Simulation summary

## BeCdHgS₃ [P3m1], (11-20) slab, thickness t = 5.8 Å
PBEsol results
ionization potential (IP): 5.97 eV

## zinc blende BP [F-43m]
r²SCANh results
calculated E_g: 1.95 eV
observed: band gap = 2.0 eV (adamantine, 300 K)

## Fe₃Co₅Pt [Imm2]
PBEsol results
V/N: 11.3 Å³ per atom

## Y4CoCu3 [Pmm2], Pd substituting for Cu (site 3 of 3), 1 in 12
PBEsol results
energy of substitution: -1.32 eV